First-principles data

InGaZnO4 (amorphous, low density, 4.75 g/cm³), O atom (bonded to 2 In, 1 Ga and 1 Zn; 2.85 Å from the defect) at an O vacancy holding one H (charge -1; as H on metal; the missing O was bonded to 1 In, 1 Ga and 1 Zn; nearest metals Zn at 1.6 Å, Ga at 2.0 Å, In at 2.5 Å, Ga at 3.2 Å and Zn at 3.7 Å) by DFT (r2SCAN) (remark: not checked against measurements; a learned potential made the glass; metals trap two of the electrons, and in HSE06 such forms are almost never as stable as charge +1; without the cell's charged background, about 0.2 eV higher per unit of positive charge; with the core hole its sign may differ) => initial-state O 1s core-level binding energy shift relative to the O average in the defect-free film 0.78 eV, ΔEB(O 1s, initial state) with respect to the same site in the defect-free cell -0.16 eV
amorphous SiO2 with 4.1 OH per nm², pivalic acid adsorbed, 1.45 nm² cell, gas at 10 Pa by transition-state theory on optB88-vdW//r²SCAN+rVV10 (remark: not checked against measurements; one patch of a glass that a learned potential made; the slab has a lower form) => log10 of the equilibrium fractional coverage of the molecular (non-dissociated) precursor state at 250 °C, ignoring its reactions -1.1